DFT results

Formula  Symmetry  System  Theory  E_strained − E_unstrained [meV per atom]  Average in-plane normal stress (+ tensile, − compressive) [GPa]
ordered Mg₀.₅Zn₀.₅Ga₀.₅Al₁.₅O₄  R3m, No. 160  under biaxial strain of +1.6% in the (0001) plane  PET-OMat-S (machine-learned potential)  5.970  5.816
BaSr3F8  R-3m  +1% biaxial strain in the (0001) plane, other dimensions held  PET-MAD-S 1.6+D3(BJ) (machine-learned potential)  1.658  1.543